{"formula": "Ba3Mg2Cu2Sb4", "sg": "P-3m1, #164", "case": "neutral vacancy on the Cu sublattice, 44-atom cell", "xc": "r²SCAN+D3(BJ)", "remark": "doubtful: the moment doesn't fit the electron count, so bands are partly filled on this k-mesh", "total magnetic moment per cell [Bohr magnetons]": 0.555, "largest on-site spin moment [Bohr magnetons]": 0.055}
{"formula": "CaPdNiAl5", "sg": "Imm2, #44", "case": "(010) surface, 10.9 Å film", "xc": "hybrid DFT (HSE06)", "remark": "doubtful: it includes the strain energy of another functional's geometry", "surface energy σ [J m-2]": 1.4}
{"formula": "CoPtNi3", "sg": "I4mm, #107", "case": "(110) surface, 3.6 Å film", "xc": "HISS", "density of electronic states g(E) within roughly 0.2 eV on either side of the Fermi level [states/eV per atom]": 0.147, "spin polarisation in the vicinity of the Fermi level [%]": 31.78, "largest on-site spin moment [Bohr magnetons]": 2.333}
{"formula": "Bi3SeS3", "sg": "P21/m, #11", "case": "(010) surface, 7.7 Å film", "xc": "HSEsol", "ionization potential (IP) [eV]": 4.9}
{"formula": "WMo3Se6Te2", "sg": "Cm, #8", "case": "Br on the Se site (site 6 of 6), 1 in 12", "xc": "optB88-vdW", "remark": "doubtful: it includes the strain energy of another functional's geometry", "substitution energy [eV]": 0.9}
{"formula": "Pb3Sn2S4Se", "sg": "I4mm", "case": "(110) surface, 11.7 Å film", "xc": "BEEF-vdW", "ionization potential (IP) [eV]": 4.2}
{"formula": "Ni2AgAl3", "sg": "P3m1, #156", "xc": "DFT-LDA", "density of electronic states g(E) within roughly 0.4 eV on either side of the Fermi level [states/eV per atom]": 0.499}
{"formula": "Fe2ZnAl", "sg": "P4/mmm, #123", "xc": "DFT (r2SCAN)", "K0 [GPa]": 118}
{"formula": "ordered W0.75Mo0.25N", "sg": "Pmn21, #31", "case": "neutral B interstitial, 32-atom cell", "xc": "DFT (PBEsol)", "density of electronic states g(E) within roughly 0.4 eV on either side of the Fermi level [states/eV per atom]": 0.416}
{"formula": "SrRhCoSi2", "sg": "I-4m2", "case": "Ni substituting for Si, 1 in 10", "xc": "DFT (r2SCAN)", "unit-cell parameter a [Å]": 4.036, "unit cell dimension c [Å]": 10.55, "average of the 4 shortest interatomic distances from the doping site [Å]": 2.488, "per-atom volume change ΔV/V0 [%]": -0.499}
{"formula": "Y2PtSi3", "sg": "P6/mmm, #191", "case": "Sb on the Si site, 1 in 12", "xc": "DFT (r2SCAN)", "density of electronic states g(E) within roughly 0.4 eV on either side of the Fermi level [states/eV per atom]": 0.303}
{"formula": "HgTl4S2", "sg": "P-1, #2", "case": "(100) surface, 3.9 Å film", "xc": "DFT (PBEsol)", "electron affinity (EA) [eV]": 3.4}